Computed values

Ta2Ni2Ru [I4/mmm, #139] by r²SCAN => mass per unit volume 13.77 g/cm³, cohesive energy per atom 6.65 eV/atom, N(EF) 0.65 per eV per atom
Li2FeO3 [Fdd2, #43] by r²SCAN => largest atomic magnetic moment 3.71 μB, saturation magnetisation μ_0M_s 0.23 T, E(lowest non-FM order) − E(FM) -71 meV per magnetic atom
CsAuS [Cmcm, #63] by HSE => calculated minimum direct energy gap 2.97 eV
BiSeBr [Pnma] by r2SCAN+D4 => net magnetic moment μ 0.00 μB/atom
PaNiGa [F-43m, #216] by r²SCAN => net magnetic moment μ 0.00 μB/atom
Sr3Bi2Si3O12 [P-3, #147] by HSEsol => net magnetic moment μ 0.00 μB/atom
Li5In2Te [P3m1, #156] by r2SCAN+rVV10 => formation energy per atom -0.57 eV/atom
K3SbTe4 [I-43m] by r²SCAN => average volume per atom 39.3 Å³ per atom
P2TeO4F6 [Fdd2, #43] by r²SCAN => electronic contribution to the dielectric constant from r2SCAN 2.16
CuMgAlCl6 [P1, #1] by r2SCAN+rVV10 => mass per unit volume 2.72 g/cm³, E_hull (compound itself excluded from the hull) 40 meV/atom, cohesive energy per atom 3.62 eV/atom
Sr3Fe2RhO9 [P4/mmm, #123] by r²SCAN => net magnetic moment μ 0.63 μB/atom
Sr3Ga2P4 [C2/c, #15] by r2SCAN+rVV10 => net magnetic moment μ 0.00 μB/atom
KScBr4 [Cmc21, #36] by r²SCAN => calculated minimum direct energy gap 3.08 eV
Na2Li5O2Cl3 [I4/mmm, #139] by HSE => calculated bandgap energy 5.56 eV
Co3RhN [Pm-3m, #221], double counting: fixed, kelvin: 600 by PBEsol+DMFT at 600 K with a fixed double counting => minimum of the magnetic-ion character at the VBM and at the CBM (DMFT, 0 if gapless or if the gap is set by a wide band) 0.0 %, average long-lived magnetic moment of the Co atoms from DMFT 0.8 μB
LiPrS2 [I41/amd] by HSE (remark: 4f levels left out) => calculated minimum direct energy gap 2.74 eV
Zr7H8 [R-3m] by r²SCAN => net magnetic moment μ 0.00 μB/atom
Li2TiF6 [P42/mnm, #136] by HSE => calculated minimum direct energy gap 6.90 eV, mass per unit volume 3.00 g/cm³, E_hull (compound itself excluded from the hull) -33 meV/atom
Na3LaO2(O2) [P63/mmc, #194] by r²SCAN => formation energy per atom -2.01 eV/atom
VMnNi2Sb2 [P21/m, #11] by r2SCAN+rVV10 (remark: the magnetic order is undecided) => largest atomic magnetic moment 3.93 μB, saturation magnetisation μ_0M_s 0.00 T, magnitude of the spin polarization at the Fermi level 0.0 %, E(lowest non-FM order) − E(FM) -1 meV per magnetic atom
LiLuF4 [I41/a, #88] by HSE => calculated minimum direct energy gap 10.21 eV; vs observed: band gap 11.0 eV (scheelite)
CoBO3 [R-3c, #167] by r2SCAN+U => mass per unit volume 4.99 g/cm³, E_hull (compound itself excluded from the hull) 48 meV/atom
Li2MgS2 [P3m1, #156] by r2SCANh => formation energy per atom -1.54 eV/atom
CsMgNbO4 [F-43m, #216] by r2SCAN+rVV10 => average volume per atom 23.1 Å³ per atom